## Ru₂Rh (No. 12)
r2SCAN results
optical dielectric constant (real part, 633 nm): -6.9
imaginary part of the dielectric function at 633 nm: 52